Calculated properties

DFT-PBE gives SnTiBiNaO₆ (R3, no. 146) (remark: doubtful: it includes the strain energy of another functional's geometry) an enthalpy of mixing ΔH_mix from the R3 end members NaBiTi₂O₆ and NaBiSn₂O₆ of 17.41 meV per atom.